Calculated properties

* CsSnFBr2 (P21/m), at 1.5 GPa: HSE03+SOC (remark: without LO-TO splitting) ω_max(Γ) 445 cm^-1
* V3Al4 (Immm): DFT-r2SCAN formation energy -0.2 eV/atom
* Cs2Ba2BiSb (P-4m2, tetragonal): DFT (LDA) atomic volume 49 Å³/atom
* Nb2Ru6B (Fm-3m, cubic): WC atomic volume 14 Å³/atom